Calculated properties

Formula, System, Functional, Remark, Result
interstitial H in amorphous In2O3 (in cells of 150 atoms), 150-atom sample no. 5, DD-PBE0 + transition-state theory with r2SCAN prefactors, "a learned potential made the glass; the activation energy is too high, to judge by measurements on In-Ga-Zn oxides", base-10 logarithm of the defect diffusivity in cm²/s at 100 °C in the +1 charge state -16.7; base-10 logarithm of the defect diffusivity in cm²/s at 200 °C in the +1 charge state -13.3; base-10 logarithm of the defect diffusivity in cm²/s at 300 °C in the +1 charge state -11.1; base-10 logarithm of the defect diffusivity in cm²/s at 400 °C in the +1 charge state -9.6
V_O in a-Ga-Zn-O (Ga:Zn = 2:1), "168-atom supercell, sample 7", HISS + transition-state theory with r2SCAN prefactors, a learned potential made the glass; not checked against measurements; corrected for the glass's own relaxation, "base-10 logarithm of the defect diffusivity in cm²/s at 100 °C, Fermi energy at the conduction band edge, with trapping at charge 0 -36.3; base-10 logarithm of the defect diffusivity in cm²/s at 200 °C, Fermi energy at the conduction band edge, with trapping at charge 0 -29.0; base-10 logarithm of the defect diffusivity in cm²/s at 300 °C, Fermi energy at the conduction band edge, with trapping at charge 0 -24.2; base-10 logarithm of the defect diffusivity in cm²/s at 400 °C, Fermi energy at the conduction band edge, with trapping at charge 0 -20.8"